Simulation summary

crystal  space group  system  method  remark  result
In7P6As  R3m  ε_biax = +1.6% in the (0001) plane  PBEsol  doubtful: the gap is so narrow that the bands may be inverted  reciprocal of the direction-averaged inverse hole effective mass 0.071 m0
La2FeAlO6  R-3  +2.4% uniaxial strain along [1-100]  PBEsol  doubtful  reciprocal of the direction-averaged inverse hole effective mass 2.195 m0
ordered Ba0.5Sr0.5TiO3  P4/mmm  under uniaxial strain of -3% in the [001] direction  PBEsol  -  reciprocal of the direction-averaged inverse hole effective mass 1.099 m0; E(ε) − E(0) 10.87 meV atom⁻¹; applied uniaxial stress (σ > 0 for tension) -9.641 GPa
CdHgS2  Cm  +0.5% uniaxial strain along [100]  r2SCAN  -  reciprocal of the direction-averaged inverse hole effective mass 0.220 m0; E(ε) − E(0) 0.070 meV atom⁻¹; applied uniaxial stress (σ > 0 for tension) 0.232 GPa